Computed values

HfAlGe (Cmcm), +0.75% biaxial strain in the (001) plane
functional: DFT-LDA
electronic density of states near the Fermi level (within about 0.2 eV): 0.421 states/eV per atom
strain energy per atom: 0.836 meV atom⁻¹
average in-plane stress (σ_xx + σ_yy)/2 (tensile > 0): 1.165 GPa

Hf2TaB6 (P6/mmm)
functional: DFT (PBEsol)
B_0: 283 GPa

Ir8Ni3 (C2/m)
functional: DFT (PBEsol)
volume per atom: 13 Å³ per atom

SnHg2ZnTe4 (R3m)
functional: optPBE-vdW
remark: doubtful: it includes the strain energy of another functional's geometry
heat of formation: -0.1 eV per atom

tetramanganese nitride (Pm-3m)
functional: SevenNet-0 (machine-learned potential)
G_H: 61.15 GPa
Young's modulus (Voigt–Reuss–Hill average): 169.4 GPa
single-crystal elastic constant C11: 350.7 GPa
single-crystal elastic constant C12: 192.6 GPa
single-crystal elastic constant C44: 51.44 GPa
Poisson's ratio from the Hill-averaged bulk and shear moduli: 0.385

TaVPd4Ni2 (C222)
functional: PET-OMat-S (machine-learned potential)
volume per atom: 14 Å³ per atom

La12CoAuIn4 (P-62m)
functional: r2SCAN meta-GGA
ρ: 6.968 g/cm^3
average nearest-neighbor distance: 3.146 Å
lattice constant a: 9.004 Å
unit cell dimension c: 8.086 Å
average distance from the Co site to its 6 nearest neighbors: 2.782 Å

In2Al4AsPSb4 (Cm)
functional: r2SCAN meta-GGA
computed lowest direct band-gap energy E_dir: 0.145 eV

krypton (Fm-3m), +3% biaxial strain in the (111) plane, other dimensions held
functional: rVV10
m_e*: 0.44 m₀
experiment: unstrained Kr (solid, Fm-3m): electron mass = 0.5 m_e (from Wannier series of methyl iodide impurity, impurity absorption spectra)

Pt3AuSn8 (R-3)
functional: r2SCAN meta-GGA
lattice constant a: 9.337 Å
unit cell dimension c: 11.40 Å
ρ: 10.02 g/cm^3
average nearest-neighbor distance: 2.696 Å
minimum first-shell coordination distance d_min of Pt: 2.675 Å
largest Pt–ligand distance in the first coordination shell: 2.727 Å

Ca6SiGeO2 (P4/mmm)
functional: SevenNet-l3i5 (machine-learned potential)
B_0: 70 GPa

double perovskite tricalcium tungstate
functional: HSE06 hybrid DFT
threshold energy for strong absorption (10 per micrometer): 5.046 eV
reflectivity R(λ = 589 nm): 11.98 %
refractive index n (λ = 589 nm): 2.059
extinction coefficient κ (λ = 589 nm): 0.000
refractive index n (λ = 193 nm): 1.828
extinction coefficient κ (λ = 193 nm): 1.575

Mg3HfRh8 (P3m1)
functional: PBEsol+DMFT
computed bandgap: 0.0 eV

RbPbBi (P63mc)
functional: evGW0@PBEsol
computed lowest direct band-gap energy E_dir: 0.484 eV

SnSb2O6 (C2/c), -2.4% biaxial strain in the (001) plane, other dimensions held
functional: DFT (PBEsol)
strain energy per atom: 14.03 meV atom⁻¹
average in-plane stress (σ_xx + σ_yy)/2 (tensile > 0): -7.237 GPa

Ta4AlW5 (P4/mmm), -2.4% biaxial strain in the (100) plane
functional: r2SCAN meta-GGA
computed bandgap: 0.0 eV

CaLiGa3 (I-4m2)
functional: r2SCAN meta-GGA
electronic density of states near the Fermi level (within about 0.2 eV): 0.327 states/eV per atom

RuAl5 (P-3m1)
functional: HSE06 hybrid DFT
remark: doubtful: it includes the strain energy of another functional's geometry
heat of formation: -0.2 eV per atom

SrTa2As2O11 (Cm)
functional: DFT (PBEsol)
volume per atom: 15 Å³ per atom

PbGe2S3 (P21/m)
functional: PET-OMat-S (machine-learned potential)
remark: doubtful: it relaxed to a cell whose proportions differ from the given one's by over 8%; without LO-TO splitting
highest Γ-point phonon frequency: 283 cm^-1

PuO (R-3m), +1.6% uniaxial strain along [1-100]
functional: HSE06 hybrid DFT
remark: doubtful: the cells may be in different spin or electronic states, so their differences needn't come from the stated change
electronic density of states near the Fermi level (within about 0.4 eV): 0.238 states/eV per atom
maximum atom-resolved spin moment: 4.498 Bohr magnetons

hafnium monoxide (P-62m)
functional: DFT (PBEsol)
B_0: 226 GPa

Rb2Ga2PbSn (P4mm)
functional: r2SCAN+D3(BJ)
refractive index n (λ = 589 nm): 2.727
refractive index n (λ = 193 nm): 0.413
extinction coefficient κ (λ = 193 nm): 1.620

Cd2AsN3 (Cmc21)
functional: DD-r2SCANH
computed lowest direct band-gap energy E_dir: 2.106 eV

hafnium ditelluride (P63mc)
functional: optB88-vdW
electronic density of states near the Fermi level (within about 0.2 eV): 0.266 states/eV per atom

Ni3Pb (Pm-3m), on the lattice of Pd3Pb
functional: AM05
maximum atom-resolved spin moment: 0.000 Bohr magnetons

Co2Al3 (I4/mmm), at 1.5 GPa
functional: DFT-LDA
electronic density of states near the Fermi level (within about 0.2 eV): 0.644 states/eV per atom
near-E_F spin polarization: -12.49 %
maximum atom-resolved spin moment: 0.266 Bohr magnetons

FeIr2 (C2/m), spins parallel
functional: r2SCAN meta-GGA
magnetic moment: 1.1 μB per atom

Ge3SeTe2 (Pmmn)
functional: HSE06 hybrid DFT
computed lowest direct band-gap energy E_dir: 0.754 eV

Fe6GaAl (P4/mmm)
functional: SevenNet-0 (machine-learned potential)
G_H: 62.47 GPa
Young's modulus (Voigt–Reuss–Hill average): 168.7 GPa
single-crystal elastic constant C11: 224.2 GPa
single-crystal elastic constant C12: 170.8 GPa
single-crystal elastic constant C13: 166.8 GPa
single-crystal elastic constant C33: 228.6 GPa

Cu2Te3 (R-3m)
functional: rVV10
heat of formation: 0.0 eV per atom

NbV2S5Se (P3m1)
functional: r2SCAN+rVV10
heat of formation: -1.1 eV per atom